Calculated properties

Task: estimate the r2SCAN ΔSCF on r2SCAN+rVV10 geometries result for an O atom (bonded to N and Si of the surface; accepting an H bond from O) of adsorbed atomic O on (0001) face of beta-Si₃N₄ bearing 6.0 OH and 6.0 NH species per square nanometre (at a coverage of 0.67/nm²) (remark: not checked against measurements; the surface is metastable, as it has a lower form; a bond of the surface opens; less sure, as electrons probably drifted into a level that the hole pulls down).
Answer: ΔBE(O 1s) vs. gas-phase H₂O (reference O bonded to 2 H) -1.34 eV and O 1s final-state shift (screening part only) vs. O bonded to 2 H in H₂O(g) -3.36 eV

Q: What does HISS give for an N vacancy with added F near the interface of Si3N4 on the polar faces of Al0.25Ga0.75N (3.9 Å into the Al0.25Ga0.75N from interface 1, the metal face, (0001), of Al0.25Ga0.75N against Si3N4) (remark: one site in one model; a metastable level in HSE06; the same calculation in HSE06 missed its lab check)?
A: The Et − Ev (+2/+1), Al₀.₂₅Ga₀.₇₅N is 3.34 eV and the Et − Ev (+1/0), Al₀.₂₅Ga₀.₇₅N is 2.98 eV.

Task: estimate the HSE06 on r2SCAN geometries result for a metal with a share of the trapped electrons at interstitial H (charge -1; with two electrons trapped on metals) in amorphous In-Ga-Zn oxide (In:Ga:Zn = 5:1:6) (remark: such values missed their lab check, which had only other elements; a learned potential made the glass; most sites may ionize in a larger cell; some sites aren't minima in HSE06; most sites include a lasting rearrangement of the glass; most sites are probably less stable than at charge +1).
Answer: ¹¹⁵In NMR quadrupolar coupling magnitude abs(C_Q), averaged over 34 In sites 310 MHz, lowest absolute value of C_Q(¹¹⁵In) across 34 sites occupied by indium 88 MHz, magnitude of the ¹¹⁵In NQCC C_Q, highest of 34 In-occupied sites 555 MHz, 1σ scatter of absolute ¹¹⁵In C_Q values over 34 sites occupied by In 91 MHz, mean abs(C_Q) of ¹¹⁵In bonded to 3 O (13 sites) 320 MHz and mean abs(C_Q) of ¹¹⁵In bonded to 4 O (15 sites) 308 MHz

Task: estimate the r2SCAN on HSE06 geometries result for a B–B defect pair (B_{Si}–B_{Si}) in sinoite (Si₂N₂O) (charge -1, spin 1/2, about C1 symmetry, nucleus: N with 2 B at 1.68 to 1.69 Å and 1 Si at 1.79 Å, with the most spin) (remark: in a test radical the isotropic part was over 25% off the all-electron value).
Answer: ¹⁴N Fermi contact hyperfine constant 58.4 MHz and axial part b of the ¹⁴N hyperfine interaction (A∥ = a_iso + 2b) 39.6 MHz

Task: estimate the rev-vdW-DF2 result for the reaction Ru(EtCp)2* → Ru(EtCp)* + (EtCp)* on Al-terminated RuAl(100) precovered with 13.6 H per nm² (lateral cell area: 1.61 nm²) (remark: DFT didn't follow the whole path).
Answer: Ru-C bond length in the transition state (breaking bond) 2.29 Å, magnitude of the imaginary vibrational wavenumber at the saddle point, slab kept rigid 88 cm^-1, net atomic Bader charges summed over the adsorbate in the transition state -1.40 e and ZPE correction to Ea,fwd -0.15 eV

Q: What does r²SCAN give for an extra Rh atom in amorphous TiO2 (charge +3, mean over cells) (remark: a learned potential made the glass)?
A: The Rh Bader charge, initial configuration of migration is 1.40 e, the total magnetisation at the starting point of the migration path is 0.0 μ_B, the dNN(Rh) in the initial state of migration is 1.97 Å and the network deformation energy of the glass in the initial configuration of the diffusion hop is 3.58 eV.

Task: estimate the HSE result for Ti on Hf's site next to interstitial Li in monoclinic HfO2 in P21/c (in its lowest form at each charge) (remark: not checked against measurements).
Answer: relaxation volume of the defect with charge -1, electron chemical potential at the VBM 3.2 Å^3 and charge-state -1 relaxation volume, Fermi level pinned to the conduction band edge 3.2 Å^3

Task: estimate the optB86b-vdW on r2SCAN geometries result for Rh diffusion by exchange with a vacancy in MoSi₂ in I4/mmm, #139 (substituting for Mo, as a complex with a vacant Mo site) (remark: not checked against measurements; may not be converged with the cell's size).
Answer: Eb(solute–vacancy), with Eb > 0 for attraction 0.17 eV

Q: What does RPBE//r2SCAN+rVV10 give for the reaction Al(CO)2* + 3 F* → Al vacancy + AlF3(CO)2(g) at a top Al atom (originally bonded to 6 F) on alpha-AlF₃ (011̄2), 6-fold coordinated site (A = 1.92 nm² per surface cell) (remark: not checked against measurements; a state may be metastable)?
A: The E_des of the etch product is 0.19 eV.

Task: estimate the HSE06 on r2SCAN geometries result for a metal with a share of the trapped electrons at an O vacancy holding one H (charge -1; with two electrons trapped on metals) in amorphous oxide of In and Zn in the atomic ratio 1:3 (remark: such values missed their lab check; a learned potential made the glass; most sites may ionize in a larger cell; some sites aren't minima in HSE06; some sites include a lasting rearrangement of the glass; most sites are probably less stable than at charge +1).
Answer: mean magnitude of the nuclear quadrupole coupling constant C_Q of ⁶⁷Zn over the 14 sites bonded to 3 O 22.5 MHz

Q: What does optB88-vdW//rev-vdW-DF2 give for Ni(EtCp)2 adsorbed on Al-terminated NiAl(100) (remark: the same calculation in rev-vdW-DF2 missed its lab check on binding energies)?
A: The Gibbs adsorption energy within the harmonic approximation at 200 °C and 10 Pa is -0.84 eV, the Gibbs adsorption energy within the harmonic approximation at 300 °C and 10 Pa is -0.51 eV and the Gibbs adsorption energy within the harmonic approximation at 400 °C and 10 Pa is -0.19 eV.

Task: estimate the r2SCAN-D4/SMD//B3LYP-D4 with no outer waters result for the aqueous conversion of [Mg(H3SiO4)(OH)(H2O)4] (octahedral, singlet, ligand bound by 1 O, protonated at O ×3) to [Mg(H3SiO4)(OH)(H2O)3] (trigonal bipyramidal, singlet, ligand bound by 1 O, protonated at O ×3) (balanced by liquid water; ligand, in any protonation state: silicate) (remark: not checked against measurements).
Answer: Gibbs energy change under standard-state conditions at 25 °C 5.1 kJ mol⁻¹